Simulation summary

rhombohedral ordered MgSn0.5Ge0.5O3 (R3, no. 146) was studied in PBE+D3(BJ), where its directionally averaged hole effective mass (harmonic mean) equals 2.207 m_0, its highest phonon frequency at q = 0 for the cell used in the calculation equals 641.9 1/cm and its mixing energy relative to MgGeO3 and MgSnO3 in the R32 structure equals -1.358 meV atom⁻¹.
The (110) face of cubic AlCo2V (Fm-3m, no. 225) (d_slab = 8.0 Å) was studied in DFT (PBEsol), where its magnetic moment per atom equals 0.03 μB/atom.